First-principles data

Compound	Space group	Method	Resistivity at 300 K of a square wire 8 nm wide [μΩ cm]
Ni3PdZn4	No. 139	PBEsol	10.7
TiMoSi4	F222	PBEsol	39.0
BiRe2O6	No. 15	PBEsol	51.1
Sc4N3	No. 166	PBEsol	29.1